Calculated properties

Formula; Symmetry; Case; Theory; Result; lab value
cubic AuIrTi6; Pm-3; ε_[001] = +3%, uniaxial; PBEsol; "density 8.888 g/cm³; mean distance to the nearest neighbour 2.546 Å; shortest distance from Ti to its first shell of neighbours 2.425 Å; longest distance from Ti to its first shell of neighbours 3.119 Å; mean transverse strain -0.879 %"; -
NiAs-type PtSb; -; -; PBE; "density 12.28 g/cm³; mean distance to the nearest neighbour 2.787 Å; lattice constant a 4.227 Å; lattice constant c 5.538 Å; mean distance from the Pt site to its 8 nearest neighbours 2.796 Å"; a = 4.13, c = 5.47 Å (NiAs type)
rhombohedral Al3As5Sb2; R3m; -; LDA; "density 4.553 g/cm³; mean distance to the nearest neighbour 2.521 Å; lattice constant a 3.974 Å; lattice constant c 55.92 Å; mean distance from the Sb site to its 4 nearest neighbours 2.776 Å"; -
ZrPtS2Se2; Pm; -; PBE+D3(BJ); "density 6.718 g/cm³; mean distance to the nearest neighbour 2.488 Å; lattice constant a 5.769 Å; lattice constant b 3.668 Å; lattice constant c 5.940 Å; β of the conventional cell 90.97 °"; -
cubic CaO6SrTi2; Fm-3m; -; PBEsol; "density 4.560 g/cm³; mean distance to the nearest neighbour 2.098 Å; lattice constant a 7.749 Å; mean distance from the Ca site to its 12 nearest neighbours 2.740 Å"; -
trigonal SSeZr; P-3m1; -; PBE+D3(BJ); "density 4.859 g/cm³; mean distance to the nearest neighbour 2.621 Å; lattice constant a 3.683 Å; mean distance from the Zr site to its 6 nearest neighbours 2.621 Å"; -
trigonal B3GaN3P; P3m1; -; PBE+D3(BJ); "density 3.290 g/cm³; mean distance to the nearest neighbour 1.697 Å; lattice constant a 2.865 Å; lattice constant c 12.44 Å; mean distance from the Ga site to its 3 nearest neighbours 1.741 Å"; -
trigonal AgAuBiCu; P3m1; -; PBEsol; "density 12.55 g/cm³; mean distance to the nearest neighbour 2.731 Å; lattice constant a 3.163 Å; lattice constant c 8.811 Å; mean distance from the Bi site to its 12 nearest neighbours 3.090 Å"; -
tetragonal AsBaNi2P; P4mm; spins antiparallel between neighbouring (110) planes; PBE; "density 6.176 g/cm³; mean distance to the nearest neighbour 2.517 Å"; -
trigonal S; P3_121; -; PBEsol; "density 2.137 g/cm³; mean distance to the nearest neighbour 2.069 Å; lattice constant a 4.436 Å; lattice constant c 4.387 Å; mean distance from the S site to its 2 nearest neighbours 2.069 Å"; S (S8 molecular solid, Fddd): density = 2.07 g/cm³ (298 K)
cubic Pb2SSe; Fd-3m; -; PBEsol; "density 8.089 g/cm³; mean distance to the nearest neighbour 2.979 Å; lattice constant a 11.99 Å"; -
hexagonal MoS4W; P-6m2; -; rev-vdW-DF2; "density 6.305 g/cm³; mean distance to the nearest neighbour 2.413 Å; lattice constant a 3.169 Å; lattice constant c 12.36 Å; mean distance from the W site to its 6 nearest neighbours 2.416 Å"; -